First-principles data

B2O2S [#193] / r²SCAN / net spin moment: 0.00 μB/atom
Ga2S3SeZn [#62] / HSE06+D3 / net spin moment: 0.00 μB/atom
B6O12Re [#2] / r²SCAN (remark: the magnetic order is undecided) / net spin moment: 0.05 μB/atom
LiCuP2N4 [P2221] / r²SCAN / net spin moment: 0.00 μB/atom
ScGeS3 [R-3] / r²SCAN / net spin moment: 0.00 μB/atom
CsGe4Ir4La [#129] / PBEsol / net spin moment: 0.00 μB/atom
O8Si2V3 [#64] / HSE06 / net spin moment: 0.00 μB/atom
Mg2Ti2C [P-3m1] / r²SCAN / net spin moment: 0.00 μB/atom
NaSb5Ti3 [#191] / r2SCAN+rVV10 / net spin moment: 0.00 μB/atom
Al4Ge3O12 [#18] / r²SCAN / net spin moment: 0.00 μB/atom
Hf2N2S2Sc [#166] / r²SCAN / net spin moment: 0.00 μB/atom
AsS6Sc5 [#1] / r2SCANh / net spin moment: 0.00 μB/atom
N8Sc9Sn2 [#164] / r²SCAN / net spin moment: 0.00 μB/atom
FeRh [#129] / r²SCAN / net spin moment: 2.04 μB/atom; vs lab value: FeRh (CsCl-type, Pm-3m): saturation moment per atom 1.85 μB (polycrystal, 52.0 at.% Rh; high-temperature ferromagnetic phase, extrapolated to 0 K, magnetization)
LaSe2Tl [#166] / r²SCAN / net spin moment: 0.00 μB/atom
BiInO3 [#148] / vdW-DF3-opt2 / net spin moment: 0.00 μB/atom